Calculated properties

According to DFT (r2SCAN), ordered SrMg0.5Hg1.5 (space group Cm, No. 8) has a volume of 28.6 Å³ per atom.
At the WC level, the Nb-W compound Nb4W (space group I4/m, No. 87) shows a volume of 17.2 Å³ per atom.
At the PET-OMat-S (machine-learned potential) level, K3NaNb4O12 (space group Im-3m) (-1.2% biaxial strain in the (111) plane) shows a volume of 13.0 Å³ per atom.
According to DFT (PBEsol), Ni12InSi3 (nickel indium silicide) (space group P4/mmm, No. 123) (remark: without LO-TO splitting) has a highest zone-center phonon frequency of 334 cm⁻¹.
At the optPBE-vdW level, HfMoSi (hafnium molybdenum silicide) (space group P-62m, No. 189) shows a formation energy of -0.57 eV per atom.
At the hybrid DFT (HSE06) level, MgGa6Al (space group P4/mmm) (at 10 GPa) shows a volume of 15.8 Å³ per atom.
At the AM05 level, Rb4ZnCdGeSn (space group Cm, No. 8) (at the lattice parameters of Rb4ZnCdPbSn) (remark: doubtful: the gap is so narrow that the bands may be crossed or inverted) shows a theoretical band gap of 0.06 eV.
According to WC, VMnFe4 (space group F-43m) (remark: doubtful) has a net magnetic moment of 1.71 μB per atom.